Calculated properties

Q: What does ωB97M-V//ωB97X-D3(BJ) give for gaseous MoH2F2 (name: difluorodihydridomolybdenum) (remark: a ground state's spin is unsure)?
A: The Mo 4d character of the excess-electron orbital in the relaxed anion is 77 %, the F 2p character of the excess-electron orbital in the relaxed anion is 13 %, the H 1s character of the excess-electron orbital in the relaxed anion is 5 %, the proportion of the added electron's orbital lying outside the occupied shells of the free atoms at the optimized anion geometry is 4 % and the RMS radius of the excess-electron orbital in the relaxed anion is 1.4 Å.

Q: What does PBE0-D3(BJ)/SMD//B3LYP-D4 with no outer waters give for the aqueous conversion of [Fe(C3H2O4)2(H2O)2]⁻ (octahedral, sextet, ligand bound by 4 carboxyl O) to [Fe(C3H2O4)2(H2O)]⁻ (trigonal bipyramidal, sextet, ligand bound by 4 carboxyl O) (balanced by liquid water; ligand, in any protonation state: malonate) (remark: not checked against measurements)?
A: The standard Gibbs free energy change at 25 °C is 12.0 kJ/mol.

Q: What does r2SCAN+rVV10//rev-vdW-DF2 give for cyclo[CCH(O)CH₂CH₂CHCH]_ads → cyclo[CCH(O)CH₂CHCHCH]_ads + H_ads at the ruthenium (101̄1) surface (remark: not checked against measurements)?
A: The energy of reaction with all species adsorbed separately is -0.50 eV.

Task: estimate the LAK on r2SCAN geometries result for a Ga atom (bonded to 5 O at 1.84 to 2.26 Å) in low-density amorphous InGaZnO₄ (5.53 g/cm³) (defect-free quenched configuration #8) (remark: such values missed their lab check; a learned potential made the glass).
Answer: ⁷¹Ga NMR quadrupolar coupling parameter C_Q -14.4 MHz

Q: What does DFT (LDA) give for wurtzite-structure Al₀.₇₅Sc₀.₂₅N with 6.25% cation-site occupancy by zirconium and 2.08% charge-compensating metal-site vacancies ((0001) thin film under -2% biaxial strain, one quasirandom Al₃₂Sc₁₂Zr₃N₄₈ supercell, monodomain state) (remark: the same calculation in r2SCAN+rVV10 missed its lab check)?
A: The d33,f (clamped film, out-of-plane) is 11.13 pm/V.

Q: What does r2SCAN on r2SCAN+rVV10 geometries give for a Mo atom (in ClMoO2; bonded to 2 O and Cl, and to 2 N of the surface) of the adsorbed product of the step N-H* + MoO2Cl2 → N-MoO2Cl* + HCl on GaN(10-10), with one NH2 on each top Ga and one H on each top N (coverage 1.01 per nm²) (remark: the product may have lower forms)?
A: The Mo Bader charge (ground state) is 2.50 e.

Task: estimate the transition-state theory on ωB97M(2)//PBE0-D3(BJ) result for the gas-phase reaction WOF4 + H2 → W(O)HF3 + HF (remark: not checked against measurements).
Answer: common logarithm of the pseudo-unimolecular rate constant in s⁻¹ at 200 °C with the co-reactant at 100 Pa -13.6, common logarithm of the pseudo-unimolecular rate constant in s⁻¹ at 300 °C with the co-reactant at 100 Pa -10.5 and common logarithm of the pseudo-unimolecular rate constant in s⁻¹ at 400 °C with the co-reactant at 100 Pa -8.3

Q: What does DFT (r2SCAN) give for interstitial Co in β-Ga2O3 in C2/m?
A: The shortest Co–O bond length, q = +4 is 1.86 Å, the shortest Co–O bond length, q = +3 is 1.83 Å, the shortest Co–O bond length, q = +2 is 1.82 Å, the shortest Co–O bond length, q = +1 is 1.84 Å and the shortest Co–O bond length, q = 0 is 1.86 Å.